DFT results

amorphous ZrO2 on amorphous SiO2, O vacancy (charge 0; 2.8 Å into the amorphous ZrO2 from the interface; nearest its centre are O at 1.5 Å, O at 1.6 Å and Zr at 1.6 Å) in a stack / PBEsol on HSE06 geometries (remark: atoms' shifts narrowly missed their lab check; one small model of the interface; includes a wider rearrangement of the stack; atoms move off their sites) / defect-induced Zr 3d BE shift in the initial-state approximation (one atom, 3.0 Å from the defect center) -0.51 eV / initial-state O 1s binding-energy shift caused by the defect (one atom 3.1 Å from the defect's centre, the 4th highest in value of 4 sorts there) -0.35 eV / initial-state O 1s core-electron binding energy shift (ΔCEBE) induced by the defect on one atom lying 3.1 Å from its centre, the 3rd of 4 classes at that radius from highest to lowest value -0.07 eV / defect-induced chemical shift of the oxygen 1s binding energy (initial state, one atom, 2nd highest value among 4 environments at 3.1 Å from the defect centre) 0.08 eV / initial-state O 1s BE shift due to the defect for the atom with the highest of 4 distinct values 3.1 Å from its center 0.53 eV / defect-induced Zr 3d BE shift in the initial-state approximation (one atom, 3.1 Å from the defect center) -0.18 eV
adsorbed Ge monomer on clean NiSi(010) (Miller indices referred to the Pnma cell with shortest edge b) / transition-state theory on rev-vdW-DF2 with r²SCAN+rVV10's prefactor (remark: the same calculation in r2SCAN+rVV10 missed its lab check on barriers; probably depends on the cell's size; the thin slab distorts; the surface is metastable, as it has a lower form) / single-path hopping rate in the most favourable direction at 25 °C 3.2 s⁻¹ / single-path hopping rate in the most favourable direction at 100 °C 840 s⁻¹ / single-path hopping rate in the most favourable direction at 250 °C 470000 s⁻¹ / single-path hopping rate in the most favourable direction at 400 °C 1.6e+07 s⁻¹